compound  symmetry  system  method  calculated band gap [eV]
HgBe3S2Se2  Pmm2  biaxially strained by -0.8% in the (001) plane  GW (G0W0 from PBE)  2.37